Computed values

[DFT-r2SCAN] CaCu2O3 in No. 65: mean spins with what they induce (Cu) = 0.64 μB
[DFT-r2SCAN] La2O6PdSc in No. 12: mean spins with what they induce (Pd) = 1 μB
[DFT-r2SCAN] T′-CuO4Sm2 in No. 139: mean spins with what they induce (Cu) = 0.59 μB
[DFT-r2SCAN] Sr2NiSbO6 in C2/m: mean spins with what they induce (Ni) = 1 μB
[r²SCAN+U] EuGe3Rh in No. 107: mean spins with what they induce (Eu) = 6.98 μB
[r²SCAN+U+rVV10] F8Sn2V in No. 12: mean spins with what they induce (V) = 1 μB
[r²SCAN+U] CrLi4O6Ta in No. 5: mean spins with what they induce (Cr) = 3 μB
[r²SCAN+U] Cl8Mn3Na2 in No. 166: mean spins with what they induce (Mn) = 5 μB
[r²SCAN+U] F6LiScV in No. 102: mean spins with what they induce (V) = 3 μB
[DFT-r2SCAN] BaAuF6 in P-1: mean spins with what they induce (Au) = 1 μB
[r²SCAN+U] NaMnCrCl6 in P-31c: mean spins with what they induce (Mn) = 5 μB, mean spins with what they induce (Cr) = 3 μB
[DFT-r2SCAN] GeHfMn in No. 189: mean spins with what they induce (Mn) = 2.81 μB
[r²SCAN+U] AgF6Mo in No. 2: mean spins with what they induce (Mo) = 1 μB
[r²SCAN+U] FeKNO7P in No. 2: mean spins with what they induce (Fe) = 5 μB
[r²SCAN+U] BaEuS4Si in No. 11: mean spins with what they induce (Eu) = 6.97 μB
[r²SCAN+U] CrO6SbZn2 in No. 11: mean spins with what they induce (Cr) = 3 μB
[r²SCAN+rVV10] C28H20Fe2N4O20Sr in P-1: mean spins with what they induce (Fe) = 5 μB
[DFT-r2SCAN] Cl6KRe in No. 216: mean spins with what they induce (Re) = 1.99 μB
[DFT-r2SCAN] Li2O6TiV2 in No. 2: mean spins with what they induce (V) = 1.88 μB
[r²SCAN+U+rVV10] MnGeI4 in C2/m: mean spins with what they induce (Mn) = 5 μB
[r²SCAN+U+rVV10] Br6RbW in No. 15: mean spins with what they induce (W) = 1 μB
[DFT-r2SCAN] F7Rb2Re in No. 15: mean spins with what they induce (Re) = 2 μB
[r²SCAN+U] EuIr2Si2 in I4/mmm: mean spins with what they induce (Eu) = 7.09 μB
[DFT-r2SCAN] BiCoO3 in No. 62: mean spins with what they induce (Co) = 3.67 μB
[DFT-r2SCAN] B2 TiCo in Pm-3m: mean spins with what they induce (Co) = 0.89 μB
[DFT-r2SCAN] rutile-type CrO2: mean spins with what they induce (Cr) = 2 μB
[DFT-r2SCAN] Al8LuMn4 in No. 139 (remark: With all its spins parallel, the crystal lies 31 meV per spin above this order in r2SCAN, which is far less than in the model. So its spins don't follow the model, and none of these values can be relied on): mean spins with what they induce (Mn) = 2.44 μB
[DFT-r2SCAN] Ca2PdF6 in P42/mnm: mean spins with what they induce (Pd) = 2 μB
[DFT-r2SCAN] NaV3Br8 in R-3m: mean spins with what they induce (V) = 2.66 μB
[DFT-r2SCAN] BiMn6O12P in No. 216: mean spins with what they induce (Mn) = 4.32 μB
[DFT-r2SCAN] Al4FeSc in No. 51 (remark: With all its spins parallel, the crystal lies 18 meV per spin above this order in r2SCAN, which is far less than in the model. So its spins don't follow the model, and none of these values can be relied on): mean spins with what they induce (Fe) = 0.76 μB
[r²SCAN+U] MnO3V in No. 2: mean spins with what they induce (Mn) = 5 μB, mean spins with what they induce (V) = 1 μB